Computed values

When AlGa2AsO7 (Cm, no. 8) is calculated with DFT (r2SCAN), the mean bond length between the As site and its 4 nearest neighbours is 1.670 Å.

We ran r²SCAN+D3(BJ) on ZnAsS3 (C2/m) and found that its mean bond length between the As site and its 4 nearest neighbours is 2.216 Å.

We ran DFT (r2SCAN) on Sn3AsO4F3 (R3) (remark: doubtful: two programs disagree under PBEsol) and found that its mean bond length between the As site and its 4 nearest neighbours is 1.691 Å.

When Ga3AlAs4 (Cm, no. 8) is calculated with DFT (r2SCAN), the mean bond length between the As site and its 4 nearest neighbours is 2.467 Å.

When LaAsO4 (I41/a, no. 88) (P = 1.5 GPa) is calculated with DFT (r2SCAN) (remark: doubtful: two programs disagree under PBEsol), the mean bond length between the As site and its 4 nearest neighbours is 1.693 Å.

When Ga3AlAsSb3 (Cm) is calculated with DFT (r2SCAN), the mean bond length between the As site and its 4 nearest neighbours is 2.509 Å.

When In2AlGaAs2Sb2 (Pm) is calculated with DFT (r2SCAN), the mean bond length between the As site and its 4 nearest neighbours is 2.593 Å.

We ran DFT (PBEsol) on AuAs (Imma, no. 74) (at the lattice parameters of AuP) and found that its mean bond length between the As site and its 4 nearest neighbours is 2.328 Å.

When InGa4AlNAs5 (Cm, no. 8) is calculated with DFT (r2SCAN), the mean bond length between the As site and its 4 nearest neighbours is 2.461 Å.

When InAl3As4 (Pm, no. 6) is calculated with DFT (PBEsol), the mean bond length between the As site and its 4 nearest neighbours is 2.504 Å.

When In3AlNAs3 (Cm, no. 8) is calculated with DFT (PBEsol), the mean bond length between the As site and its 4 nearest neighbours is 2.576 Å.

We ran DFT (r2SCAN) on In4AsP3 (Cm, no. 8) and found that its mean bond length between the As site and its 4 nearest neighbours is 2.618 Å.